Calculated properties

Ti₃CoSi₄ (space group Pm, #6) / DFT (PBE) / electronic DOS in a window of about ±0.2 eV centered on the Fermi energy: 0.575 states/eV per atom